Computed values

compound, space group, system, functional, remark, result
"BN* + * → B* + N* on Al/Ni-terminated NiAl(110), with * a surface site", -, -, optB88-vdW//rev-vdW-DF2, the same calculation in rev-vdW-DF2 missed its lab check, forward activation barrier from the adsorbed reactant 1.76 eV
low-density a-InGaZnO4 (ρ = 5.24 g/cm³), -, "O atom (bonded to 1 In, 1 Ga and 1 Zn; 3.24 Å from the defect) at interstitial H (charge -1; as a hydroxyl; nearest metals Zn at 2.6 Å, In at 2.7 Å, In at 2.7 Å, Ga at 3.0 Å and Ga at 3.3 Å)", r²SCAN, "such values missed their lab check; a learned potential made the glass; metals trap two of the electrons, and in HSE06 such forms are almost never as stable as charge +1; includes a lasting rearrangement of the glass", oxygen-17 quadrupolar coupling C_Q 4.85 MHz; EFG asymmetry parameter η 0.73
Rh on Ti's site in amorphous Ti42Si8N50, -, mean over sites, PBEsol on r²SCAN geometries, not checked against measurements; a learned potential made the glass; some hops don't start from their lowest state; some hops differ from the host atom's; other atoms move most in some hops; sites were chosen for an easy hop of the host's atom, "Q − Q_self for the vacancy hop, with Ti as the self-diffusing atom (barrier difference less binding) 0.18 eV"
1L-MoS2 on polar 1L-CuInP2Se6, -, "cells: 2×2 on 1×1, strained to fit: polar layer, polar-layer dipole: from away (initial) to toward MoS2 (final)", optB86b-vdW, not checked against measurements, "change in areal energy density -1.56 meV/Å²; shift of the electrostatic potential in the vacuum above relative to that in the vacuum below 0.647 V; change in the MoS2 conduction band edge measured from the polar layer's conduction band edge -0.322 eV; atom-averaged electrostatic potential shift, MoS2 minus polar layer 0.311 V"
the reaction SiO* → O* + Si* on Ir(211), -, -, optB88-vdW//rev-vdW-DF2, the same calculation in rev-vdW-DF2 missed its lab check; the saddle has no imaginary mode on a rigid slab, forward activation barrier from the adsorbed reactant 1.27 eV; transition-state energy relative to the gas-phase reactant -2.50 eV
HfAl2O5 glass, -, "reaction Al-O + NH3 → Al-NH2 + H-O of one molecule with one Al-O bond, at one 1.79 Å bond picked as typical, with the attacked Al bonded to 4 O, and the leaving O to 1 Al and 2 Hf at angles of 120° and 128° to the bond, before the molecule comes", r²SCAN+rVV10, a learned potential made the glass, net Bader charge of the aluminum atom under attack 2.49 e; Bader effective charge of the departing O atom -1.43 e
SrNi3Ge2, P63/mmc, -, r²SCAN, not checked against measurements, contribution of open sheets to the total Fermi surface area 95 %; relative Fermi surface area of closed electron-like pockets 5 %
Al at the Σ11 (113)[1-10] symmetric tilt grain boundary in fcc Cu, -, one solute atom per 0.85 nm², RPBE, only its sign in r2SCAN was checked against measurements, "change in ideal work of separation per segregant atom, Rice-Wang thermodynamic model, segregant at its most favourable site on either fracture surface (negative if embrittling) 0.07 eV"
cyclo[CH2CH2CH2CH2CH2CH2CHCH] adsorbed on Al/Ir-terminated IrAl(110), -, -, detailed balance with unit sticking on r²SCAN+rVV10//rev-vdW-DF2, the same calculation in rev-vdW-DF2 missed its lab check on binding energies, log10 k_des(200 °C) in s⁻¹ -0.9; log10 k_des(300 °C) in s⁻¹ 2.4; log10 k_des(400 °C) in s⁻¹ 4.7
thiophene adsorbed on bare β-Mo2N(001), -, "adsorbed as the whole molecule, 0.69 per square nanometre", rev-vdW-DF2, "the same calculation in r2SCAN+rVV10 missed its lab check; the surface is metastable, as it has a lower form", E_ad (negative values indicate attraction to the surface) -2.62 eV
intermetallic Ir3Ta, "Pm-3m, cubic", "shear displacement of 1/2[1-10] across the (111) slip plane, slip between atomic layers separated by 2.25 Å", r²SCAN, -, magnitude of the slip displacement vector 2.757 angstrom
CO(ads) → C(ads) + O(ads) on CoAl(110) with Al/Co termination, -, -, rev-vdW-DF2, not checked against measurements, "energy change of the surface reaction, each species adsorbed on its own 0.43 eV"
single-silanol-terminated (101) surface of α-cristobalite SiO2 with a hydroxyl density of 4.9 nm⁻², -, "etch step (*O)3Si(NH2) + HF(g) + H2O(g) → (*O)3SiF + H2O(g) + NH3(g) (HF replacing NH2, with H2O as the proton's relay), A_cell = 1.63 nm²", transition-state theory on RPBE//r²SCAN+rVV10, r2SCAN+rVV10 missed its lab check on barriers; the products lie above the transition state, "log10 k (k in s⁻¹, reaction from the adsorbed state, 25 °C) -3.1; log10 k (k in s⁻¹, reaction from the adsorbed state, 250 °C) 3.0; log10 k (k in s⁻¹, reaction from the adsorbed state, 600 °C) 6.2"
perovskite SrTiO3 with 1 Ti replaced by Zr in a supercell of 4 formula units, -, "(001) epitaxy on SrMoO3, misfit fully accommodated elastically, film symmetry P1", r²SCAN+rVV10, not checked against measurements; for one orientation of the dopants, calculated energy gap 2.8 eV
3C-carborundum, "F-43m, cubic", "C-site Ni, 1×10²⁰ cm⁻³ defects in the +2 charge state, Ni displaced on relaxation into an interstitial–vacancy-like pair, without phonon–carrier scattering", r²SCAN + T-matrix and Boltzmann transport, this method missed its lab check on dopants that give free carriers; the defect's scattering is probably a little low; may not be converged in the phonon mesh, 200 K lattice thermal conductivity 237 W/m·K; 400 K lattice thermal conductivity 144 W/m·K; 600 K lattice thermal conductivity 107 W/m·K
"zinc- and tantalum-codoped wurtzite GaN, with 16.7% and 8.33% of cation sites occupied, respectively", -, "fully relaxed, one Ga36Zn8Ta4N48 SQS, uniform switching through the layered hexagonal (P6_3/mmc) structure", r²SCAN+rVV10, -, average anion displacement relative to the cations 1.277 angstrom; effective charge of an anion over its travel -2.99 e
C at the Cu(111)/TaN(0001) coincidence interface with Ta-terminated WC-type TaN, -, "interfacial solute density of one atom per 0.66 nm², 4:3 surface cells in coincidence at 30°, TaN side strained by -0.6% and -0.6%", r²SCAN, "not checked against measurements; an idealized interface, with no sites tried inside the TaN; the two sides sheared, so it depends on the coverage", segregation energy from interstitial solution in bulk copper to the energetically most favourable site (negative if bound) -2.02 eV
"amorphous multicomponent oxide with In, Ga and Zn cations in a mole ratio of 4:2:3", -, "O atom (bonded to 2 In and 2 Zn; 2.52 Å from the defect) at interstitial H (charge +1; as a hydroxyl; nearest metals Zn at 2.3 Å, Zn at 2.4 Å, Zn at 2.4 Å, In at 2.5 Å and Ga at 3.0 Å)", r²SCAN, such values missed their lab check; a learned potential made the glass, oxygen-17 quadrupolar coupling C_Q 2.90 MHz; EFG asymmetry parameter η 0.35
GeSi3, P-4m2, "Pd on Si's site, an ordered alloy, on the 1c site with 4 Si neighbours at a mean 2.36 Å", DD-RSH-CAM, this method missed its lab check on levels, "zero-phonon line for hole capture in charge state -1 0.67 eV; reorganization energy for hole capture by the q = -1 defect 0.13 eV; average phonon energy for hole capture in charge state -1 31 meV; HR factor S, lower limit (h⁺ capture, charge state -1) 4.3; ΔE_b (classical, nonradiative hole capture, q = -1) 0.54 eV; E_em (radiative h⁺ capture, initial charge -1) 0.54 eV"
SiN(a) → N(a) + Si(a) on the NiSi2(111) surface terminated by Si, -, -, optB88-vdW//rev-vdW-DF2, not checked against measurements, "energy change of the surface reaction, each species adsorbed on its own 0.62 eV"
gas-phase negative ion formation via e⁻ + HfO2 → HfO + O⁻, -, -, CCSD(T)//ωB97X-D3(BJ), not checked against measurements, thermodynamic threshold (T = 0 K) 3.92 eV
the reaction TiF* + H* → Ti* + HF* on Si-terminated C49-TiSi2(021) (axes a < c < b), -, -, rev-vdW-DF2, this method puts whole depositions too far uphill, "energy change of the surface reaction, each species adsorbed on its own 2.39 eV"
c-[CCCH(O)CHCH]* + O* → c-[CCCCH(O)CH]* + OH* on Ru(10-15), -, -, rev-vdW-DF2, this method missed its lab check, barrier height from the separately adsorbed reactants 1.79 eV
Cl atom loss from gaseous ZnCl2 to form ZnCl, -, -, CCSD(T)//ωB97X-D3(BJ), not checked against measurements, BDE at 0 K 4.48 eV
zinc blende indium monophosphide, "F-43m, cubic", "interstitial Pd, chemical potentials referenced to the elemental phases", HSE06, a lower state may be missing; a hybrid suits this metal reservoir poorly; not checked against measurements, defect formation energy with E_F halfway between the VBM and CBM 0.48 eV; stable charge state q at midgap E_F 0.00 e; E_form at the VBM (q = +1) 0.34 eV; E_form at the VBM (q = 0) 0.48 eV
model 2 of the amorphous HfO2/amorphous SiO2 heterostructure, -, Hf atom (bonded to 6 O at 2.01 to 2.30 Å; 6.1 Å into the amorphous HfO2 from the interface) in a stack, HSE06 ΔSCF, atoms' shifts narrowly missed their lab check; one small model of the interface; the frozen core made Hf's shifts 21% too large in test molecules, Hf 4f XPS peak shift towards higher binding energy from the average position inside the amorphous HfO2 0.15 eV
metallic silver, "Fm-3m, cubic", Ag-site V at the (111) ISF, RPBE on r²SCAN geometries, not checked against measurements, "ΔE_seg (site adjacent to the fault plane, nearest position, negative = segregation favored) 0.017 eV; minimum segregation energy among sites near the fault, negative if attractive 0.001 eV"
gas-phase reaction Ta(NtBu)(NEt2)3 + NH3 → Ta(NtBu)(NH2)(NEt2)2 + HNEt2, -, -, ωB97M(2)//PBE0-D3(BJ), not checked against measurements, ΔH_298K for the reaction 10.2 kJ mol⁻¹
reaction Ti(N(CH3)2)2Cl2(g) + 11/3 Al(CH3)3(g) + 9/2 H2(g) → Al3Ti(s) + 2/3 AlCl3(g) + 2 CH3NCH2(g) + 11 CH4(g), -, -, RPBE//rev-vdW-DF2, "this method missed its lab check, putting depositions too far uphill", "electronic contribution to the reaction energy -5.61 eV; reaction free energy ΔG(T = 200 °C, p_i = 1 bar for each gas) -6.74 eV; reaction free energy ΔG(T = 300 °C, p_i = 1 bar for each gas) -7.09 eV; reaction free energy ΔG(T = 400 °C, p_i = 1 bar for each gas) -7.41 eV"
"Sc-doped, O-deficient tetragonal ZrO2 (P42/nmc) with Sc on 12.5% of cation sites and compensating vacancies on 3.12% of O sites", -, "σ = 0, single SQS configuration, Zr28Sc4O62", HSE06 on r²SCAN+rVV10 geometries, not checked against measurements, calculated energy gap (counting any defect levels) 5.6 eV
MoH2Cp2 adsorbed on Mo(110) precovered with 6.8 O per nm², -, slab cell with a surface area of 1.75 nm², optB88-vdW//rev-vdW-DF2, the same calculation in rev-vdW-DF2 missed its lab check on clean surfaces, "adsorption energy, with more negative values meaning stronger binding -2.90 eV"
HfF4(s), C2/c, etch reaction HfF4(s) + HI(g) → HfF3I(g) + HF(g), ωB97M-V//r²SCAN+rVV10, only r2SCAN+rVV10 has a lab check's verdict, total reaction energy per atom removed 3.09 eV